Simulation summary

Within r2SCAN, K₃Hg₄ [Immm] is found to have a ΔE_f of -0.27 eV per atom.

Mn3GaC2 [P63/mmc] was studied in r2SCAN, where its reflectivity (450 nm) equals 51 %, its reflectivity (550 nm) equals 52 %, its reflectivity (633 nm) equals 54 % and its reflectivity (650 nm) equals 54 %.

Within r2SCAN, KGdGe₂O₆ [C2/c] is found to have a separation of the two highest valence bands in the VBM spin channel of 0.09 eV.

CaAuGa₂Al [Imm2] was studied in r2SCAN, where its DOS at the Fermi level equals 0.32 per eV per atom.

CH₅N₇O₃ [C2/c] was studied in HSE06, where its calculated direct gap E_g^dir equals 5.24 eV and its calculated SOC-corrected band gap equals 5.13 eV.

K₄AuBr₃ [Cmmm] was studied in r2SCAN+rVV10, where its calculated E_g equals 3.52 eV.

Ba₃Mn₃N₅ [P-1] was studied in r2SCAN, where its total magnetic moment per atom equals 0.00 Bohr magnetons per atom.

Ba₃Sn₂Sb₂ [C2/m] was studied in r2SCAN+rVV10, where its V/N equals 37.7 Å³/atom.

Within r2SCAN, SrAu₂Zn₆ [P4/mmm] is found to have an avg. Bader vol. (Sr) of 18.4 Å3, an avg. Bader vol. (Au) of 26.5 Å3 and an avg. Bader vol. (Zn) of 15.2 Å3.

Au(SeO₃)Br [P-1] was studied in r2SCAN+rVV10, where its Se–O nearest-neighbor distance equals 1.71 Å, its Au–O nearest-neighbor distance equals 1.99 Å and its Au–Br nearest-neighbor distance equals 2.40 Å.

MnPdRhO₆ [P-31c] was studied in r2SCAN, where its PDOS(E_F) of manganese 3d orbitals per eV per atom of Mn equals 0.13, its PDOS(E_F) of palladium 4d orbitals per eV per atom of Pd equals 0.19, its PDOS(E_F) of rhodium 4d orbitals per eV per atom of Rh equals 0.95 and its PDOS(E_F) of oxygen 2p orbitals per eV per atom of O equals 0.21.

Rb₂MgCdAs₂ [P-4m2] was studied in r2SCAN+rVV10, where its m_n* parallel to the (001) plane equals 0.13 mₑ and its electron m* (∥ c) equals 0.20 mₑ.

Within r2SCAN, Pt4Cu3Ga2 [C2/m] is found to have an unscreened plasma energy of the conduction electrons of 5.99 eV, a lowest bare plasma energy over all polarisations of 4.32 eV, a plasmonic FOM (−Re ε/Im ε) at 633 nm of 0.53, a solar absorptance of an opaque sample of 35 %, a light transmittance τ_v of a 10 nm layer of 29 % and an energy width ΔE of the hyperbolic window of 0.00 eV.

HgTeO3 [P-1] was studied in r2SCAN, where its bulk/shear modulus ratio equals 1.93, its longitudinal speed of sound equals 2.62 km s⁻¹, its sound velocity v_T (shear mode) equals 1.45 km s⁻¹, its mean sound velocity v_m equals 1.62 km s⁻¹, its Debye temperature equals 192 K and its minimum lattice contribution to the thermal conductivity equals 0.49 W/m·K.

Within r2SCAN+rVV10, Ba₃MnThS₆ [R-3c] is found to have a total magnetic moment per atom of 0.00 Bohr magnetons per atom.

In the lab, TeSe (phase not stated) shows a refractive index of 2.8 (film, at 550 nm). TeSe [P212121] was studied in r2SCAN+rVV10 shifted to the HSE06 gap, where its n (E ∥ a, λ = 589 nm) equals 5.07, its refractive index along the b axis at 589 nm equals 3.18 and its refractive index n in the crystallographic c direction at λ = 589 nm equals 3.67.